{"formula": "monoclinic BaPd(SO4)2", "sg": "C2/m", "case": "Pd vacancy (V_Pd)", "xc": "r2SCAN with HSE06 band edges", "remark": "further charges may be stable", "number of unpaired electrons in the -1 charge state": 1, "number of unpaired electrons in the -2 charge state": 0.00}
{"formula": "monoclinic AuSbO3", "sg": "C2/m", "xc": "r2SCAN with HSE06 band edges", "remark": "only lower bounds; The perfect crystal gains by a distortion that a defect or a carrier set off in another calculation, so it is probably unstable at 0 K, and these numbers are for the undistorted form", "p-type doping limit above the VBM [eV]": -1.62, "n-type doping limit below the CBM [eV]": -0.81}
{"formula": "Y6S5", "sg": "C2/m", "case": "(131) surface, ending in Y6S5 over Y6S5", "xc": "r²SCAN", "Δz of surface S (positive away from the slab center) [angstrom]": 0.19}
{"formula": "monoclinic SrMgB2O5", "sg": "P21/c", "case": "N incorporated on the O sublattice (N_O), Wyckoff position 4e (0.28, 0.08, 0.55), at the chemical potential limit most favorable to the defect", "xc": "r2SCAN with HSE06 band edges", "defect formation energy at mid-gap [eV]": 1.74}
{"formula": "BaRhB", "sg": "P4/nmm", "xc": "r2SCAN+rVV10", "interlayer spacing in the crystal [angstrom]": 9.63, "shortest interatomic distance between layers [angstrom]": 4.98}
{"formula": "wurtzite gallium nitride", "case": "B–B defect pair (B_Ga–B_Ga)", "xc": "HSE", "(+1/0) level relative to the valence band maximum [eV]": 0.91, "(+1/0) level's depth below the conduction band minimum [eV]": 2.29}
{"formula": "monoclinic In2Ti2O7", "sg": "C2/m", "case": "H at an interstitial site (H_i)", "xc": "DD-RSH-CAM", "(+1/0) level relative to the valence band maximum [eV]": 4.84, "(+1/0) level's depth below the conduction band minimum [eV]": 1.30, "(0/-1) level relative to the valence band maximum [eV]": 6.07, "(0/-1) level's depth below the conduction band minimum [eV]": 0.08}
{"formula": "cubic Sc4C3", "sg": "I-43d", "xc": "r²SCAN", "formation energy relative to the convex hull [meV atom⁻¹]": 0.0, "cohesive energy per atom [eV per atom]": 6.21, "crystal density [g/cc]": 3.84}